PBEsol gives Sb diffusion within the Σ5 symmetric tilt grain boundary with (310) boundary plane and [001] tilt axis in fcc Cu (remark: the same calculation in r2SCAN missed its lab check) an Em of the Sb–vacancy complex on Cu sites, ∥ [001] of 1.26 eV, an energy barrier for Sb interstitial or interstitialcy migration along [001] of 1.13 eV and an energy barrier for Sb interstitial or interstitialcy migration along [13̄0] of 1.22 eV.